Computed values

Calculations on permingeatite (Cu$_3$SbSe$_4$) with r2SCAN yield a plasma energy in r2SCAN of 1.79 eV, a resistivity at 300 K of a square wire 8 nm wide in r2SCAN of 122.5 μΩ cm, a phonon-limited resistivity at 77 K by Ziman's formula of 13.88 μΩ cm, a Drude lifetime of the electrons at 300 K in r2SCAN of 20.8 fs, a rise of the phonon-limited resistivity with temperature at 300 K in r2SCAN of 0.350 % per K and a ratio of the highest to the lowest resistivity by direction in r2SCAN of 1.46.
With r2SCAN, we obtain for L12 Ag$_3$Mg a plasma energy in r2SCAN of 8.97 eV, a resistivity at 300 K of a square wire 8 nm wide in r2SCAN of 12.6 μΩ cm, a phonon-limited resistivity at 77 K by Ziman's formula in r2SCAN of 0.58 μΩ cm, a Drude lifetime of the electrons at 300 K in r2SCAN of 20.2 fs, a rise of the phonon-limited resistivity with temperature at 300 K in r2SCAN of 0.351 % per K and a ratio of the highest to the lowest resistivity by direction in r2SCAN of 1.00.
With r2SCAN, we obtain for LaNiIn4 (Cmcm) a plasma energy in r2SCAN of 4.12 eV, a resistivity at 300 K of a square wire 8 nm wide in r2SCAN of 36.1 μΩ cm, a phonon-limited resistivity at 77 K by Ziman's formula in r2SCAN of 4.72 μΩ cm, a Drude lifetime of the electrons at 300 K of 12.45 fs, a rise of the phonon-limited resistivity with temperature at 300 K in r2SCAN of 0.345 % per K and a ratio of the highest to the lowest resistivity by direction in r2SCAN of 2.18.
Calculations on Ti5Re4Al (P4/m) (spin-orbit: if heavy) with the bands' velocities (r2SCAN, with PBEsol's spin-orbit correction) yield a plasma energy in r2SCAN of 3.30 eV.
Calculations on tetragonal NbZr$_4$C$_5$ (I4/mmm, No. 139) with r2SCAN yield a plasma energy in r2SCAN of 4.35 eV, a resistivity at 300 K of a square wire 8 nm wide in r2SCAN of 30.2 μΩ cm, a phonon-limited resistivity at 77 K by Ziman's formula in r2SCAN of 2.82 μΩ cm, a Drude lifetime of the electrons at 300 K in r2SCAN of 9.7 fs, a rise of the phonon-limited resistivity with temperature at 300 K in r2SCAN of 0.440 % per K and a ratio of the highest to the lowest resistivity by direction in r2SCAN of 1.34.
Calculations on cubic InNi$_4$Sc (F$\bar{4}$3m, No. 216) with r2SCAN yield a plasma energy in r2SCAN of 3.55 eV, a resistivity at 300 K of a square wire 8 nm wide in r2SCAN of 35.9 μΩ cm, a phonon-limited resistivity at 77 K by Ziman's formula in r2SCAN of 3.46 μΩ cm, a Drude lifetime of the electrons at 300 K in r2SCAN of 16.5 fs, a rise of the phonon-limited resistivity with temperature at 300 K of 0.367 % per K and a ratio of the highest to the lowest resistivity by direction in r2SCAN of 1.00.
Calculations on FeSi-type SnRh with the bands' velocities (r2SCAN, with PBEsol's spin-orbit correction) yield a plasma energy in r2SCAN of 1.81 eV.
Calculations on Hf2ZrC3 (P-3m1) with r2SCAN yield a plasma energy in r2SCAN of 3.52 eV, a resistivity at 300 K of a square wire 8 nm wide in r2SCAN of 51.7 μΩ cm, a phonon-limited resistivity at 77 K by Ziman's formula of 0.95 μΩ cm, a Drude lifetime of the electrons at 300 K in r2SCAN of 27.2 fs, a rise of the phonon-limited resistivity with temperature at 300 K in r2SCAN of 0.509 % per K and a ratio of the highest to the lowest resistivity by direction in r2SCAN of 1.01.
Calculations on monoclinic InNb$_8$C$_4$ (C2/m, No. 12) with r2SCAN yield a plasma energy in r2SCAN of 2.79 eV, a resistivity at 300 K of a square wire 8 nm wide in r2SCAN of 53.1 μΩ cm, a phonon-limited resistivity at 77 K by Ziman's formula in r2SCAN of 8.01 μΩ cm, a Drude lifetime of the electrons at 300 K in r2SCAN of 9.3 fs, a rise of the phonon-limited resistivity with temperature at 300 K of 0.399 % per K and a ratio of the highest to the lowest resistivity by direction in r2SCAN of 2.51.
With r2SCAN, we obtain for orthorhombic InNb$_6$C$_4$ (Cmcm, No. 63) a plasma energy in r2SCAN of 3.00 eV, a resistivity at 300 K of a square wire 8 nm wide in r2SCAN of 60.8 μΩ cm, a phonon-limited resistivity at 77 K by Ziman's formula in r2SCAN of 6.19 μΩ cm, a Drude lifetime of the electrons at 300 K in r2SCAN of 10.1 fs, a rise of the phonon-limited resistivity with temperature at 300 K of 0.413 % per K and a ratio of the highest to the lowest resistivity by direction in r2SCAN of 1.72.
Calculations on orthorhombic PtLa (Cmcm, No. 63) with r2SCAN yield a plasma energy in r2SCAN of 5.33 eV, a resistivity at 300 K of a square wire 8 nm wide in r2SCAN of 22.5 μΩ cm, a phonon-limited resistivity at 77 K by Ziman's formula in r2SCAN of 3.98 μΩ cm, a Drude lifetime of the electrons at 300 K in r2SCAN of 9.4 fs, a rise of the phonon-limited resistivity with temperature at 300 K in r2SCAN of 0.341 % per K and a ratio of the highest to the lowest resistivity by direction of 1.84.
With r2SCAN, we obtain for rhombohedral Ti$_5$Mg$_2$C$_3$ (R$\bar{3}$m, No. 166) a plasma energy in r2SCAN of 3.31 eV, a resistivity at 300 K of a square wire 8 nm wide in r2SCAN of 22.8 μΩ cm, a phonon-limited resistivity at 77 K by Ziman's formula in r2SCAN of 1.66 μΩ cm, a Drude lifetime of the electrons at 300 K in r2SCAN of 22.7 fs, a rise of the phonon-limited resistivity with temperature at 300 K in r2SCAN of 0.428 % per K and a ratio of the highest to the lowest resistivity by direction in r2SCAN of 6.27.
Calculations on orthorhombic Sn$_4$Pt (Ccce, No. 68) with the bands' velocities (r2SCAN, with PBEsol's spin-orbit correction) yield a plasma energy in r2SCAN of 3.35 eV.
With r2SCAN, we obtain for AlHf$_3$C$_2$ MAX phase a plasma energy in r2SCAN of 3.69 eV, a resistivity at 300 K of a square wire 8 nm wide in r2SCAN of 28.5 μΩ cm, a phonon-limited resistivity at 77 K by Ziman's formula of 2.81 μΩ cm, a Drude lifetime of the electrons at 300 K in r2SCAN of 17.7 fs, a rise of the phonon-limited resistivity with temperature at 300 K in r2SCAN of 0.392 % per K and a ratio of the highest to the lowest resistivity by direction in r2SCAN of 4.84.
Calculations on tetragonal Zr$_2$YN$_3$ (I4/mmm, No. 139) with r2SCAN yield a plasma energy in r2SCAN of 6.29 eV, a resistivity at 300 K of a square wire 8 nm wide in r2SCAN of 32.3 μΩ cm, a phonon-limited resistivity at 77 K by Ziman's formula of 2.18 μΩ cm, a Drude lifetime of the electrons at 300 K in r2SCAN of 5.5 fs, a rise of the phonon-limited resistivity with temperature at 300 K in r2SCAN of 0.421 % per K and a ratio of the highest to the lowest resistivity by direction in r2SCAN of 1.26.
With the bands' velocities (r2SCAN, with PBEsol's spin-orbit correction), we obtain for tetragonal Ta$_7$SrO$_9$ (P4/mmm, No. 123) a plasma energy in r2SCAN of 2.78 eV.